[r2SCAN meta-GGA] La2Ni2In (Cmmm): EFG tensor eigenvalue V_zz for La = -3.05 ×10²¹ V/m², asymmetry parameter of the electric field gradient at La = 0.89, magnitude of the La quadrupole coupling constant = 15.2 MHz, highest La NQR frequency = 2.98 MHz, EFG tensor eigenvalue V_zz for Ni = 6.37 ×10²¹ V/m², asymmetry parameter of the electric field gradient at Ni = 0.44